First-principles data

Crystal & Space group & Case & measured & Functional & Electron work function [eV] \\
\hline
Pd3PbH (palladium lead hydride) & Pm-3m & (1 1 0) surface plane & - & r2SCAN+rVV10 & 4.49 \\
BaCa4Sb3 (barium calcium antimonide) & P-31m & (11-21) surface plane & - & DFT (PBE) & 2.50 \\
ThAuAs (thorium gold arsenide) & Pnma & (1 0 1) surface plane & - & r2SCAN+rVV10 & 4.23 \\
La-Ir-Al compound LaIrAl & Pnma & (1 0 1) surface plane & - & r2SCAN meta-GGA & 2.75 \\
IrPtSi (iridium platinum silicide) & Pnma & (0 0 1) surface plane & - & r2SCAN meta-GGA & 5.37 \\
NaLa8H8S6 & R-3m & (0001) surface plane & - & r2SCAN meta-GGA & 1.93 \\
β-beryllium & - & (1 1 0) surface plane & Be (hcp, P63/mmc): work function 4.98 eV & r2SCAN meta-GGA & 5.11 \\
Ir2AlSi & Fm-3m & (110) surface & - & r2SCAN meta-GGA & 4.83 \\
nickel disilicide & Fm-3m & (3 3 1) surface plane, no spin & NiSi2 (Fm-3m): work function 5.03 eV & r2SCAN+rVV10 & 4.84 \\
Ac-Pt-Pb compound AcPt2Pb2 & P21/m & (1 0 0) surface plane & - & r2SCAN meta-GGA & 3.69 \\
HfNbS & P4/nmm & (001) surface & - & r2SCAN+rVV10 & 4.03 \\
Ni5S8 (nickel sulfide) & F-43m & (1 0 0) surface plane, no spin & - & DFT (PBE) & 5.38 \\